DFT results

| formula | space group | case | theory | remark | result |
|---|---|---|---|---|---|
| monoclinic hafnium(IV) oxide | P2₁/c | O interstitial (Oᵢ), charge -1, spin 1/2, about C1 symmetry, nucleus: O with 1 O at 2.03 Å and 3 Hf at 2.08 to 2.20 Å, 2.03 Å from the atom with the most spin | HSE | this charge is never the stable one | ¹⁷O isotropic hyperfine coupling constant -53.1 MHz; A_dip(¹⁷O) (A∥ = A_iso + 2A_dip) -63.8 MHz; electric quadrupole interaction constant eQV_zz/h of O-17 -3.96 MHz; η_Q 0.37; spin density integrated over the atom's Voronoi cell 0.376 electrons; integrated s spin density inside the atomic PAW sphere 0.009 electrons |
| rutile titanium(IV) oxide | - | Al at the Ti position (Al_Ti), charge 0, spin 1/2, about C1 symmetry, nucleus: O with 2 Ti at 1.92 to 1.94 Å and 1 Al at 1.94 Å, 2.7 Å from the atom with the most spin | HSE | - | ¹⁷O isotropic hyperfine coupling constant -5.74 MHz; A_dip(¹⁷O) (A∥ = A_iso + 2A_dip) -4.14 MHz; spin density integrated over the atom's Voronoi cell 0.022 electrons; integrated s spin density inside the atomic PAW sphere 0.001 electrons; PAW-sphere p spin population of the atom 0.020 electrons |
| α-quartz SiO2 | P3221 | Pt on Si's site, charge +1, spin 1/2, about C2 symmetry, nucleus: O with 1 Si at 1.68 Å and 1 Pt at 1.88 Å, 1.88 Å from the atom with the most spin, mean of 2 alike | PBEsol on HSE06 geometries | the ground state is unsure | ¹⁷O isotropic hyperfine coupling constant -8.56 MHz; A_dip(¹⁷O) (A∥ = A_iso + 2A_dip) -31.2 MHz; electric quadrupole interaction constant eQV_zz/h of O-17 -9.41 MHz; spin density integrated over the atom's Voronoi cell 0.178 electrons |
| indium gallium zinc oxide | P2/m | Si–vacancy complex (Si_Ga–V_Ga), Ga and Zn ordered in rows, charge -1, spin 1/2, about C1 symmetry, nucleus: O with 1 Ga at 1.89 Å and 1 Zn at 2.00 Å, with the most spin | DD-PBE0 on HSE06 geometries | this charge is never the stable one | ¹⁷O isotropic hyperfine coupling constant -44.6 MHz; A_dip(¹⁷O) (A∥ = A_iso + 2A_dip) -122 MHz; electric quadrupole interaction constant eQV_zz/h of O-17 -13.3 MHz; spin density integrated over the atom's Voronoi cell 0.808 electrons |
| monoclinic ZrO2 | P21/c | interstitial N, charge +2, spin 1/2, about C1 symmetry, nucleus: O with 4 Zr at 2.10 to 2.27 Å, 2.46 Å from the atom with the most spin | DD-PBE0 on HSE06 geometries | - | ¹⁷O isotropic hyperfine coupling constant -12.4 MHz; A_dip(¹⁷O) (A∥ = A_iso + 2A_dip) -3.45 MHz; electric quadrupole interaction constant eQV_zz/h of O-17 -1.08 MHz; spin density integrated over the atom's Voronoi cell 0.019 electrons |
| corundum (aluminum(III) oxide) | - | Mg–H complex (Mg_Al–Hᵢ), charge -1, spin 1/2, about C3 symmetry, nucleus: O with 4 Al at 1.88 to 1.99 Å and 1 H at 2.03 Å, 2.03 Å from the atom with the most spin, mean of 3 alike | PBEsol on HSE06 geometries | this charge is never the stable one | ¹⁷O isotropic hyperfine coupling constant -38.5 MHz; A_dip(¹⁷O) (A∥ = A_iso + 2A_dip) -10.0 MHz; electric quadrupole interaction constant eQV_zz/h of O-17 2.10 MHz; spin density integrated over the atom's Voronoi cell 0.058 electrons |
| wurtzite zinc monoxide | P6₃mc | Co at the Zn position (Co_Zn), charge +1, spin 2, about Cs symmetry, nucleus: O with 4 Zn at 1.95 to 1.98 Å, 4.96 Å from the atom with the most spin, mean of 3 alike | DD-PBE0 on HSE06 geometries | - | ¹⁷O isotropic hyperfine coupling constant -0.36 MHz; A_dip(¹⁷O) (A∥ = A_iso + 2A_dip) -0.26 MHz; electric quadrupole interaction constant eQV_zz/h of O-17 -0.38 MHz; spin density integrated over the atom's Voronoi cell 0.004 electrons |